Compound, Symmetry, System, Functional, Remark, Result
BaAl2Te4, P4/nbm, "(100)-oriented surface, 8.4 Å thick film", DFT-r2SCAN, -, ionization potential 5.81 eV
Ag2HgSiS4, I-42m, -, GW (G₀W₀@HSE06), -, computed band gap 1.81 eV
Sc6Au5Ga, Cmmm, -, DFT-PBEsol, -, elastic Debye temperature 240.6 K
Ta4V5WC5, P3m1, "Zr incorporated on the Ta sublattice (site 2 of 4), 8.33% Zr-doped", DFT-PBEsol, -, density of states within about 0.4 eV of the Fermi level 0.508 states/eV per atom
WCo3Ni4, I4/mmm, "neutral interstitial H, 32-atom cell, μ_i = μ_i(pure element)", DFT-r2SCAN, -, defect formation energy 0.25 eV
Ca2MgPAs, Cmc21, "(110)-oriented surface, 12.2 Å thick film", HISS, -, computed band gap 1.61 eV
BaHAt, P4/nmm, -, DFT-r2SCAN, -, hole mass (harmonic mean over directions) 0.593 m_e
Pt2Ni, I4/mmm, -, DFT-HSE06, -, computed band gap 0.00 eV
ordered Mg2IrGe0.5Si0.5, P-6m2, "(11-20)-oriented surface, 8.4 Å thick film", DFT-PBEsol, -, density of states within about 0.2 eV of the Fermi level 0.405 states/eV per atom
BaB2VO6, R-3, "Zn substituting for B, 1 in 8", r2SCAN+rVV10, -, net spin moment of the cell 3 μB; largest spin moment on one atom 0.921 μB
ordered Sn0.25Si0.25Ge0.5, Pmc21, -, DFT-r2SCAN, -, computed gap between filled and empty levels 0.070 eV
La2CoPtGe4, Amm2, "(010)-oriented surface, 8.6 Å thick film", DFT-HSE06, -, work function 3.73 eV
LaAuGaAl2, Imm2, -, PET-OMat-S (machine-learned potential), without LO-TO splitting, top optical phonon 323 cm⁻¹
Pd3Cu, P63/mmc, "(0001)-oriented surface, 8.9 Å thick film", DFT-r2SCAN, -, work function 5.08 eV
Heusler MnRu2Ga, Fm-3m, "(110)-oriented surface, 8.4 Å thick film", DFT-PBEsol, not the ground state, work function 4.69 eV
B2 CoAl, Pm-3m, "Rh substituting for Co, 1 in 16", DFT-r2SCAN, -, lattice constant a 2.833 Å; mean distance from the doped site to its 8 nearest neighbours 2.495 Å; change in volume per atom 1.261 %